Formula  Symmetry  System  Functional  Remark  Result
gaseous RuS3  -  name: ruthenium trisulfide  r2SCAN-D4//ωB97X-D3(BJ)  not checked against measurements; the double hybrid and the other functionals disagree  adiabatic ionization energy (rearranged cation) 8.55 eV; adiabatic electron affinity 3.06 eV; first VDE of the corresponding monoanion 3.00 eV
PBr⁺ formation from gas-phase PFBr (e⁻ + PFBr → PBr⁺ + F + 2e⁻)  -  -  PBE0-D3(BJ)//ωB97X-D3(BJ)  not checked against measurements  thermochemical onset at 0 K 13.75 eV
amorphous Si3N4 surface with 4.3 NH2 nm⁻² and 4.3 NH nm⁻²  -  reaction N-H* + Ru(EtCp)(NC4H4) → N-Ru(NC4H4)* + EtCpH (Ru(EtCp)(NC4H4) = (ethylcyclopentadienyl)(pyrrolyl)ruthenium), A = 1.16 nm² per cell  ωB97M-V//r2SCAN+rVV10  r2SCAN+rVV10 missed its lab check on barriers; its edge-sharing tetrahedra may be unusually reactive; one patch of a glass that a learned potential made; the slab has a lower form  activation energy Ea referenced to the adsorbed state 2.54 eV; transition-state energy relative to the separated reactants 1.48 eV
amorphous ternary oxide containing indium and gallium in a mole ratio of 1 to 5  -  O atom (bonded to 1 In and 2 Ga at 1.84 to 2.19 Å), pristine, quenched model 1  r2SCAN with semicore states  such values missed their lab check; a learned potential made the glass  ¹⁷O quadrupole coupling constant (C_Q) 4.84 MHz
IrH(CO)(g) dissociating to IrH(g) and CO(g)  -  -  PBE0-D3(BJ)//ωB97X-D3(BJ)  not checked against measurements; includes a large, rough spin-orbit shift  bond dissociation energy D_0 2.55 eV
reaction H2* + Cl* → HCl* + H* on Si-terminated TiSi(210) (axes b < c < a)  -  -  r2SCAN+rVV10//rev-vdW-DF2  the same calculation in rev-vdW-DF2 missed its lab check  activation barrier from reactants adsorbed at infinite separation 1.40 eV
initially bare RuAl(110), after adsorbing 16.0 Br per nm²  -  1.00 nm² cell  r2SCAN+rVV10  a rebuilt layer, which a real surface needn't reach; from a provisional projection; r2SCAN+rVV10's magnetism here may be an artefact  baseline mean ICOHP per surviving Ru–Al back bond, prior to modification, surface Ru that goes on to bond 2 added Br -1.93 eV; avg. ICOHP (Ru–Al back bonds, intact), after modification, surface Ru bound to 2 added Br -1.76 eV
180° domain boundary on (11-20) in wurtzite Zn0.917Mg0.083O  -  armchair inversion domain boundary, single random configuration of 240 sites  HSE06 on r2SCAN+rVV10 geometries  not checked against measurements  EDW 163 mJ/m²; mean domain-wall motion barrier (rigid planar wall, one step) 128 mJ/m²
GaAs (F-43m) with Si replacing 3.12% of the As atoms (6.9×10²⁰ cm⁻³)  -  neutral dopants in a periodic supercell, undoped r2SCAN lattice parameters, without SOC  TASK on r2SCAN geometries  not checked against measurements  EV − EF (undoped host with the same number of holes in jellium) 0.235 eV
a-InGaZnO (In:Ga:Zn = 2:1:1)  -  In atom (neighbours O at 2.07, 2.08, 2.11, 2.16 and 2.24 Å; nearest metal Zn at 3.12 Å; 3.38 Å from the defect) at interstitial H (charge 0; as H on metal; nearest metals In at 1.9 Å, Ga at 2.5 Å, In at 3.0 Å, Zn at 3.2 Å and In at 3.3 Å)  LAK on r2SCAN geometries  a learned potential made the glass; the structure isn't a minimum in HSE06; this form is never the stable one in HSE06  local s spin magnetization inside the PAW sphere -0.002 electrons; p spin population ρp inside the atom's PAW sphere -0.002 electrons; d contribution to the atomic spin moment inside the PAW sphere 0.001 electrons
Nb5Ga3  #140  r2SCAN lattice parameters and atomic positions  r2SCAN with spin–orbit coupling  -  areal ballistic conductance for transport normal to the (001) plane 0.431 ×10¹⁵ S/m²; areal ballistic conductance for transport normal to the (100) plane 0.248 ×10¹⁵ S/m²; areal ballistic conductance for transport normal to the (110) plane 0.250 ×10¹⁵ S/m²; areal ballistic conductance for transport normal to the (101) plane 0.417 ×10¹⁵ S/m²; areal ballistic conductance for transport normal to the (111) plane 0.402 ×10¹⁵ S/m²
Sc-doped wurtzite AlN with Sc on 16.7% of cation sites  -  (0001) film, +1% biaxial strain, one Al40Sc8N48 SQS  LDA  not checked against measurements  basal-plane static dielectric constant at fixed strain 9.08; static dielectric tensor component ε33 at fixed strain 11.97